DFT results

clean GaN(10-10), neutral Be atom on Ga's site, 1.32 nm² cell by r2SCAN+rVV10 (remark: a carrier lies partly on the slab's underside) → Bader charge of the Be atom (in the top atomic layer) 1.73 e, Bader charge of the Be atom (in the second atomic layer) 1.73 e, Bader charge of the Be atom (in the third atomic layer) 1.73 e, Bader charge of the Be atom (in the fourth atomic layer) 1.73 e, Bader charge of the Be atom (in the sixth atomic layer) 1.73 e